Simulation summary

We ran r²SCAN on r²SCAN+rVV10 geometries on a surface Mo atom (bonded to 10 Mo, and to C of the adsorbate; 0.1 Å above the adsorbate-free surface's top heavy atom) beside intact adsorbed COS on bare Mo(110) (coverage 0.89 per nm²) (remark: partly dissociated, with a bond stretched by over 18%; at best metastable, as a reacted form is lower) and found that its Bader charge of Mo (ground state) is 0.26 e and its Bader charge of Mo (with the core hole, counting its charge) is -0.19 e.
We ran DFT (r2SCAN) on Mo interstitial in a-MgSiO3 (charge +2, mean over cells' lowest sites) (remark: a learned potential made the glass) and found that its Bader charge of Mo is 1.44 e and its net spin moment is 4 μB.
We ran r²SCAN on r²SCAN+rVV10 geometries on a Mo atom (bonded to 2 O and 2 Cl, and to O of the surface) of intact adsorbed MoO2Cl2 on (2×1)-reconstructed Ge(100) surface with one Ge–OH and one Ge–H per dimer, all Ge–OH on the same side of the row (coverage 0.78 per nm²) and found that its Bader charge of Mo (ground state) is 2.51 e.
We ran r²SCAN on r²SCAN+rVV10 geometries on a Mo atom (in ClMoO2; bonded to 2 O and Cl, and to N of the surface) of the adsorbed product of the step N-H* + MoO2Cl2 → N-MoO2Cl* + HCl on θ-TaN(0001), with a full layer of NH in the places of the next N (coverage 1.12 per nm²) (remark: an idealized termination; the program warned about the relaxation's electronic state; the product may have lower forms) and found that its Bader charge of Mo (ground state) is 2.42 e, its Bader charge of Mo (with the core hole, counting its charge) is 2.00 e and its adsorbate's gain of Bader electrons with the core hole (which overstates the charge transfer) is 1.08.